When an extra In atom in amorphous Zr2Al2O7 (charge 0, mean over cells' lowest sites) is calculated with r2SCAN+rVV10 on r2SCAN geometries (remark: not checked against measurements; a learned potential made the glass; charge or spin leaves the guest in some cells), the incorporation energy with respect to bulk In is 2.43 eV and the solution energy relative to an isolated In atom is -0.22 eV.